Task: estimate the r2SCAN meta-GGA result for Cd<sub>3</sub>NiCr<sub>8</sub>O<sub>16</sub> [#8].
Answer: magnetic moment 0.1 μB per atom

Q: What does DFT-LDA give for germylene (GeH<sub>2</sub>) [#19]?
A: The calculated band gap is 0.7 eV.

Q: What does HSE06@PBE give for AgLiTa2O6 [Cmmm]?
A: The calculated band gap is 3.5 eV.

Q: What does GGA-PBEsol give for Ga<sub>3</sub>Al<sub>2</sub>InSb<sub>6</sub> [#8] (under uniaxial strain of +0.8% in the [100] direction)?
A: The longest distance from In to its first shell of neighbours is 3.309 Å.

Q: What does GGA-PBE give for a sheet of SnSO4 (-1% biaxial strain in its plane)?
A: The electron affinity is 3.6 eV.

Q: What does GGA-PBEsol give for Ca3TiCAs2 [P-6m2] (at 2 GPa) (remark: not the ground state)?
A: The density of states within about 0.2 eV of the Fermi level is 0.566 states/eV per atom, the spin polarisation near the Fermi level is 9.03 % and the largest spin moment on one atom is 0.874 μB.

Q: What does DFT-LDA give for Mn<sub>2</sub>AlSb [#4]?
A: The magnetic moment is 1.1 μB per atom.

Q: What does r2SCAN meta-GGA give for TmMg [Pm-3m]?
A: The magnetic moment is 0.8 μB per atom.

Task: estimate the GGA-PBE result for Ti<sub>9</sub>Co<sub>4</sub>NiGe<sub>8</sub> [#71].
Answer: volume 15 Å³ per atom

Task: estimate the GGA-PBE result for Ti<sub>3</sub>Ta<sub>3</sub>Al<sub>2</sub>C<sub>4</sub> [#164] ((0001) biaxial strain, ε<sub>∥</sub> = +2.4%, ε<sub>⊥</sub> = 0).
Answer: density of states within about 0.4 eV of the Fermi level 0.322 states/eV per atom, energy relative to the unstrained cell 21.05 meV/atom and mean in-plane stress, positive in tension 10.26 GPa

Q: What does DFT-LDA give for Be5CdO6 [Cm]?
A: The calculated smallest direct gap is 2.551 eV.

Q: What does PBE+D3(BJ) give for ordered InP<sub>0.5</sub>As<sub>0.5</sub> [#160] (under biaxial strain of -2.4% in the (0001) plane)?
A: The volume is 26 Å³ per atom.